First-principles data

Compound  Symmetry  Functional  Theoretical energy band gap [eV]
Co8Ge  No. 139  r2SCAN  0.0
Y6Pt2C  No. 12  HSE06  0.0
Ag2BeSnTe4  No. 82  HSE06  1.2
CsRbSnS3  C2/m  DD-r2SCANH with spin-orbit coupling  4.6